Calculated properties

Formula  Symmetry  Case  Functional  Remark  Result
ZB gallium(III) arsenide  -  As-site Si next to a Ga vacancy, M_tot = 0 μ_B at q = -2, M_tot = 1 μ_B at q = -3  HSE06 hybrid DFT  the pair isn't bound at some charges  mass-weighted atomic displacement between the relaxed -2 and -3 charge states 2.35 amu^½ Å; largest shift in atomic position between the relaxed -2 and -3 charge states 0.21 Å
ordered Ga₀.₁₂₅Al₀.₈₇₅N  Cm  Al-site Ag, ordered compound, not a random alloy, Wyckoff site 2a, 4 × N at d_avg = 1.90 Å  r2SCAN with HSE06 band edges  such peaks were too low in GaN  emission peak energy for radiative hole capture in charge state -2 2.15 eV
bare C54-TiSi2(001)  -  surface Si atom (bonded to 4 Ti and 2 Si, and to C of the adsorbate; level with the adsorbate-free surface's top heavy atom; one of 2 alike) beside reacted CF2 (split into CF (on Si and Ti) and F (on Ti)), coverage 0.64 per nm²  r2SCAN on r2SCAN+rVV10 geometries  the thin slab distorts; the surface is metastable, as it has a lower form; other products may be lower  ground-state QTAIM charge of Si 0.30 e; net Bader charge of the core-ionized silicon atom, core-hole charge included -0.35 e
in-plane Ru diffusion at the Ir(111)/TiN(111) coincidence interface (Ti-terminated TiN)  -  coincidence-site match of 16:13 surface cells, θ = 13.9°, TiN strain 0.8%, 0.8%  RPBE  the same calculation in r2SCAN missed its lab check; an idealized interface  substitutional Ru energy relative to the most stable Ru site there 0.00 eV
hafnium dioxide (HfO₂)  Pca2₁  O-site C next to Hf-site Si, charge +1, spin 1/2, on the O site with 4 Hf at a mean 2.18 Å, about C1 symmetry, nucleus: Hf with 7 O at 2.03 to 2.27 Å, 3.47 Å from the atom with the most spin  HSE06 hybrid DFT  the electron may be partly the host's own; the isotropic part lacks core polarization  A_iso(¹⁷⁷Hf) 14.7 MHz; ¹⁷⁷Hf dipolar HFC A_dip (A∥ = A_iso + 2A_dip) 1.14 MHz
zinc-blende gallium(III) phosphide  -  Ga-site Mg next to interstitial H, charge -1, spin 1/2, about Cs symmetry, nucleus: Ga with 4 P at 2.34 to 2.37 Å and 1 H at 2.61 Å, 3.88 Å from the atom with the most spin, mean of 2 alike  DD-PBE0 on HSE06 geometries  this charge is never the stable one; the isotropic part lacks core polarization  isotropic hyperfine parameter a(⁶⁹Ga) 143 MHz; b(⁶⁹Ga) (axial hf term, A∥ = a + 2b) 1.47 MHz
bare Ir(111)  -  ordered monolayer of the thiol C11H24S (R-SH → RS* + ½ H2, R = undecyl), 4.49 molecules per nm², 2 per cell  optB88-vdW on rev-vdW-DF2 geometries  this kind of calculation missed its lab check; such changes were mostly too negative; noisy by about 0.05 eV  overlayer-induced change in work function ΔW -2.04 eV
bare, unpassivated NiSi(010) (space group No. 62, Pnma setting, b shortest)  -  Si atom (bonded to 2 H and 2 N, and to 2 Ni of the surface) of intact adsorbed SiH2(NEt2)2, adsorbed at an areal density of 0.44/nm²  r2SCAN on r2SCAN+rVV10 geometries  the thin slab distorts; the surface is metastable, as it has a lower form  ground-state QTAIM charge of Si 2.41 e; net Bader charge of the core-ionized silicon atom, core-hole charge included 1.51 e; gain in QTAIM electron population of the adsorbate due to the core hole (exaggerates the charge transfer) 0.95
Si(100)-(2×1), with one Br on each dimer atom  -  recoil ejection of Si from the surface, kick along the outward normal to the Si atom, which has 4 Si-Si bonds to the surface and lies 3.31 Å below the highest atom, 1.18 nm² cell at 0 K, one trajectory after a recoil of 17.93 eV  r2SCAN molecular dynamics  -  instantaneous restoring force experienced by Si at time 44.91 fs 0.26 eV/Å; instantaneous restoring force experienced by Si at time 55.17 fs -0.01 eV/Å; instantaneous restoring force experienced by Si at time 65.16 fs 1.01 eV/Å; instantaneous restoring force experienced by Si at time 75.88 fs 1.16 eV/Å; instantaneous restoring force experienced by Si at time 87.8 fs 1.03 eV/Å; instantaneous restoring force experienced by Si at time 100.85 fs 0.46 eV/Å
Cd-Te bond-breaking step in wet etching of CdTe (modeled by the Cd(OH)(H₂O)₂-TeH cluster) by liquid water  -  microsolvated by 3 additional waters, hydrolysis in pure water  ωB97M-V/SMD//B3LYP-D4  this method missed its lab check; the metal has fewer neighbors than in many solids, so may react far more easily than its film; the metal may hold too few waters; ωB97M-V's barriers on metals are below measured ones  gas-phase electronic contribution to the activation free energy at 25 °C 124.2 kJ mol⁻¹; implicit solvation term in ΔG‡ (25 °C) -55.8 kJ mol⁻¹; zero-point correction to the Gibbs free energy barrier at 25 °C -7.4 kJ mol⁻¹; ΔH_therm contribution to ΔG‡(25 °C) 1.9 kJ mol⁻¹; -TΔS term in the Gibbs free energy barrier at 25 °C -4.7 kJ mol⁻¹
bare (11̄02) surface of α-Al₂O₃  -  ordered monolayer of the carboxylic acid C5H10O2 (R-COOH → RCOO* + H*, R = butyl, H* on a surface anion)  optB88-vdW on rev-vdW-DF2 geometries  this kind of calculation missed its lab check  grafting density that minimizes the energy per molecule (candidates 2.74 and 4.11) 4.11 molecules/nm²
β-trisilicon tetranitride  P6₃/m  interstitial B  DD-RSH-CAM  a lower state may be missing; an unsure finite-size correction; the carriers may be the host's own; a charge may not be stable; this method missed its lab check  (4-/5-) level relative to the valence band maximum 6.43 eV; (4-/5-) level's depth below the conduction band minimum 0.44 eV
diamond (carbon)  -  substitutional Pd, M_tot = 2 μ_B at q = 0, M_tot = 3 μ_B at q = -1  DD-r2SCAN  the spin is unsure  mass-weighted atomic displacement between the relaxed 0 and -1 charge states 1.05 amu^½ Å; largest shift in atomic position between the relaxed 0 and -1 charge states 0.11 Å
wurtzite gallium(III) nitride  P6₃mc  Ga-site Mn next to interstitial Li, lowest-energy configuration for each charge state  HSE06 hybrid DFT  not checked against measurements  ε(+1/0) − E_VBM at ΔV/V = -1.5% (hydrostatic) 1.179 eV; ε(+1/0) − E_VBM at ΔV/V = +1.5% (hydrostatic) 1.095 eV; CTL (+1/0) referenced to the valence band edge, -2% in-plane biaxial strain on (001) 1.200 eV; CTL (+1/0) referenced to the valence band edge, +2% in-plane biaxial strain on (001) 1.005 eV; defect level E(+1/0) − Ev in the most stable orientation, uniaxially stressed along [100] to -1% strain 1.134 eV; defect level E(+1/0) − Ev in the most stable orientation, uniaxially stressed along [100] to +1% strain 1.128 eV
Ta4N5  I4/m  Na on Ta's site, rich limits set by the pure elements or spontaneous vacancies, ignoring other compounds  r2SCAN meta-GGA  not checked against measurements  Na impurity formation energy in the Ta-rich limit, referenced to bulk Na 1.46 eV; Na impurity formation energy in the N-rich limit, referenced to bulk Na -0.50 eV
α-cristobalite SiO2(101) with 4.9 single silanols per nm²  -  reaction O-H* + POCl3 → O-POCl2* + HCl (first ligand exchange), 1.63 nm² cell  transition-state theory on HSE06-D3(BJ)//r2SCAN+rVV10 with a CCSD(T) cluster correction  r2SCAN+rVV10 missed its lab check on barriers  decadic logarithm of the rate of passage over the barrier (s⁻¹ per empty site) starting from gas at 1 Torr and 100 °C -13.9; decadic logarithm of the rate of passage over the barrier (s⁻¹ per empty site) starting from gas at 1 Torr and 200 °C -11.0; decadic logarithm of the rate of passage over the barrier (s⁻¹ per empty site) starting from gas at 1 Torr and 300 °C -9.1; decadic logarithm of the rate of passage over the barrier (s⁻¹ per empty site) starting from gas at 1 Torr and 400 °C -7.7; base-10 log of the elementary-step rate constant, in s⁻¹, from the adsorbed initial state at 100 °C -11.2; base-10 log of the elementary-step rate constant, in s⁻¹, from the adsorbed initial state at 200 °C -6.4
thermal ALD of Cu on Cu(111) from Cu(P(CH₃)₃)Cp, then H₂O₂  -  doses: 10 Pa for 2 s then 100 Pa for 10 s, with 5 s purges  a mean-field microkinetic model on rev-vdW-DF2 (worse than guessing on published processes)  this model missed its lab check; the precursor already loosens a ligand as it lands; the model has no sink for the precursor's carbon, so any that stays limits growth; saturation is unsure, as dense layers rebuild the surface; no growth of Cu, with solid C favoured; that may be false, as this functional puts deposition too far uphill  net growth per cycle of copper at a deposition temperature of 100 °C 0.0077 atoms/nm²
ordered AlSb₀.₇₅As₀.₂₅  P4̄3m  Al-site Li, ordered alloy  r2SCAN+rVV10 with HSE06 band edges  a further charge may be stable  highest thermodynamically stable charge state 0.00 e; minimum stable charge q_min -2 e
reactant-side complex (gas-phase oxidative addition, Ru(CO)₄ + HBr → RuHBr(CO)₄)  -  S = 0  PW6B95-D3(BJ)//ωB97X-D3(BJ)  not checked against measurements  H_rel (298 K, separated reactants as zero) -24.1 kJ mol⁻¹
ScAl  Pm3̄m  vacancy-mediated migration of Cu, replacing aluminum, with an aluminum-site vacancy as its partner  PBEsol on r2SCAN geometries  not checked against measurements; the whole cell distorts, so it may depend on the cell's size; activation energies built on it missed their lab check  Em (3D) 2.62 eV; highest transition-state energy among the impurity hops, referenced to the ground-state impurity–vacancy complex 2.62 eV
thermal atomic layer deposition of PtSi from sequential Pt(PF₃)₄ and SiH₄ pulses on the silicon-terminated PtSi(011) surface (lattice parameters b < a < c)  -  doses: 10 Pa for 2 s then 100 Pa for 10 s, with 5 s purges  a mean-field microkinetic model on optB88-vdW//rev-vdW-DF2 (worse than guessing on published processes)  this model missed its lab check; growth from the precursor alone may be false; its growth probably isn't truly self-limited; saturation is unsure, as dense layers rebuild the surface; unlimited, CVD-like growth from an endless supply of gas; the amount may depend on the film's assumed reach  net growth per cycle of platinum at a deposition temperature of 300 °C 21 atoms/nm²; net growth per cycle of silicon at a deposition temperature of 300 °C 21 atoms/nm²
the gas-phase protolysis W(NH2)Cl4 + NH3 → W(NH2)2Cl3 + HCl  -  -  r2SCAN-D4//ωB97X-D3(BJ)  the same calculation in ωB97M-V missed its lab check on activation energies; strong spin-orbit coupling is left out  enthalpic barrier at 298 K from infinitely separated reactants along the doublet reaction path 20.6 kJ mol⁻¹
B-substituted In₂O₃ (Ia-3, 3.12% of In atoms replaced, dopant density 9.5×10²⁰ cm⁻³)  -  charge-neutral periodic doping, site bonded to 6 oxygen atoms, cell fixed to the undoped r2SCAN lattice, dopant site symmetry 1, no spin-orbit interaction  LAK on r2SCAN geometries  not checked against measurements; another form is close in energy, and other methods may prefer it  valence band edge shift due to doping (lowest split component) -0.169 eV; spectral weight carried by the lowest component of the split valence band maximum 31 %; doping-induced shift of the second-lowest sublevel of the split valence band edge 0.104 eV; spectral weight of the second-lowest sublevel of the split valence band edge 42 %
N-on-O substitution close to the Al₂O₃/Al₀.₂₅Ga₀.₇₅N(0001) heterointerface  -  N-face (0001̄) Al₀.₂₅Ga₀.₇₅N/a-Al₂O₃ interface 2, site 1.7 Å into the Al₂O₃, bonded to 3 Al  HSE06 hybrid DFT  one site in one model; the defect moves or rebonds away from this site; this method missed its lab check  (0/-1) charge transition level above the VBM of Al₀.₂₅Ga₀.₇₅N 1.35 eV; energy from the 0/-1 defect transition level up to the Al₀.₂₅Ga₀.₇₅N CBM 2.37 eV; thermodynamic charge-state transition energy (0/-1) measured from the valence band top of amorphous Al₂O₃ 2.24 eV; thermodynamic transition level (0/-1), energy below the conduction band minimum of amorphous Al₂O₃ 3.20 eV
V_O near the orthorhombic HfO₂(100)/amorphous SiO₂ interface  -  depth 3.0 Å in o-HfO₂ (from interface 2), 4-fold Hf-coordinated site  r2SCAN meta-GGA  one site in one model; the defect moves or rebonds away from this site; a nearby site is lower; a lower state of another sort isn't counted; the same calculation in HSE06 missed its lab check  effective correlation energy U (negative for negative-U behavior), charge state +1 0.12 eV
amorphous oxide of In and Ga in the atomic ratio 1:1  -  Ga atom (bonded to 4 O; to 5 O without the defect; 2.29 Å from the defect) at an O vacancy (charge +2; the missing O was bonded to 1 In and 3 Ga; nearest metals Ga at 2.2 Å, Ga at 2.3 Å, Ga at 2.3 Å, In at 2.7 Å and Ga at 3.0 Å)  r2SCAN meta-GGA  such values missed their lab check; a learned potential made the glass  quadrupole interaction constant C_Q of the ⁷¹Ga nucleus 32.6 MHz; quadrupolar asymmetry parameter ηQ 0.24
amorphous oxide with a metal composition of In:Ga:Zn = 1:4:1  -  Zn atom (bonded to 4 O; 3.44 Å from the defect) at an O vacancy with one H 3.1 Å away (charge -1; as H on metal; the missing O was bonded to 3 Ga; the metals nearest to the vacant site are Ga at 1.6 Å, Ga at 2.3 Å, Ga at 2.6 Å, Ga at 3.0 Å and Zn at 3.2 Å)  HSE06 on r2SCAN geometries  such values missed their lab check; a learned potential made the glass; it may ionize in a larger cell; metals trap two of the electrons, and in HSE06 such forms are almost never as stable as charge +1; includes a lasting rearrangement of the glass  C_Q(⁶⁷Zn) 54.7 MHz
CuCl(110)  -  ligand transfer Cl* + Ga(CH3)3 → CH3* + GaCl(CH3)2, which hands CH3 to a top Cu atom (originally bonded to 3 Cl), 1.60 nm² cell  rev-vdW-DF2//r2SCAN+rVV10  r2SCAN+rVV10 missed its lab check on barriers; a higher saddle may lie on the way; a lower path may exist; other bonds change too; the whole slab distorted, so it may not be the real surface  activation energy Ea, referenced to the adsorbed state 0.76 eV; transition-state energy relative to the separated reactants 0.29 eV; reverse activation energy from the adsorbed products 0.66 eV
the first transition state in the aqueous cleavage of the Si-O bond of Si(OSiH3)F2-OSiH3 (a cluster model of SiO2) by OH⁻  -  no further explicit waters, etchant at 1 mol/L, associative path; at this point: Si-O forms  ωB97M-V/SMD//B3LYP-D4  -  Wiberg bond order between the central Si and the leaving O 0.76; IAO charge on the central Si atom 2.04 e; intrinsic atomic orbital (IAO) charge of the departing oxygen -1.01 e; WBI(Si–O, forming) 0.13
pre-reactive complex for the protonolysis reaction SiBr₃OH + H₂O → SiBr₂(OH)₂ + HBr in the gas phase  -  S = 0  r2SCAN-D4//ωB97X-D3(BJ)  not checked against measurements  H_rel (298 K, separated reactants as zero) -33.5 kJ mol⁻¹
amorphous oxide of In and Ga in the atomic ratio 1:5  -  O atom (bonded to 3 Ga at 1.82 to 1.88 Å) (the higher in coupling of 2 such), defect-free, melt-quenched sample 4  HSE06 on r2SCAN geometries  such values missed their lab check; a learned potential made the glass  NQCC C_Q for ¹⁷O 5.50 MHz
cobalt metal (Co)  Fm3̄m  free-standing 4 nm thick (111) film, number of atomic layers N = 20  RPBE on rescaled PBEsol geometries  a lower magnetic state may have been missed  largest local magnetic moment on any atom 1.77 μB; minimum local magnetic moment (negative if antiparallel to the largest) 1.70 μB; net magnetic moment per 20-atom cell (sum of atomic moments) 34.18 μB